{"compound": "gas-phase dissociative electron attachment e⁻ + SiPhF3 → SiPhF2 + F⁻", "method": "ωB97M-V//ωB97X-D3(BJ)", "remark": "not checked against measurements", "thermochemical threshold energy at 0 K [eV]": 3.69}
{"compound": "a free-standing (11-20) film of 10 cation layers cut from wurtzite (P63mc) ZnO", "system": "with 3 HF taken up on each face per 29 Å² cell", "method": "r2SCAN+rVV10", "remark": "not checked against measurements", "surface energy (mean of both faces, relative to the crystal and free HF at 0 K) [J/m²]": -1.22, "energy relative to the bulk wurtzite (P63mc) phase and free HF at 0 K [meV per cation]": -221.5, "energy change from the bare film (per HF taken up, negative if favorable) [eV]": -1.555}
{"compound": "SiH₂OC(CH₃)(CHC(CH₃)(O))* → SiHOC(CH₃)(CHC(CH₃)(O))* + H* on Ir(211)", "method": "harmonic transition-state theory on optB88-vdW//rev-vdW-DF2", "remark": "the same calculation in rev-vdW-DF2 missed its lab check on barriers; a pose with a barely broken bond is lower; the saddle is mainly another motion than the bond's breaking", "log10 of the forward rate constant in s⁻¹ (200 °C)": 9.9, "log10 of the forward rate constant in s⁻¹ (300 °C)": 10.4, "log10 of the forward rate constant in s⁻¹ (400 °C)": 10.7}
{"compound": "amorphous Al2O3 with 7.2 OH per nm²", "system": "C atom (bonded to 3 H and N; C-N 1.48 Å; one of 7 alike) of intact adsorbed Mo(NMe2)4, coverage 0.90 per nm²", "method": "r2SCAN+rVV10", "remark": "one small patch, and a learned potential made the glass; the surface is metastable, as it has a lower form; at best metastable, as a reacted form is lower", "shortest bond length C-H [Å]": 1.09, "longest bond length C-H [Å]": 1.10, "height above the adsorbate-free surface's top heavy atom [Å]": 0.5}